First-principles data

* Co3Si2Ge2 [Cm]: SG4 (remark: doubtful: the cell and its end members may not have kept one structure) mixing enthalpy with respect to C2/m Co3Ge4 and C2/m Co3Si4 12.38 meV atom⁻¹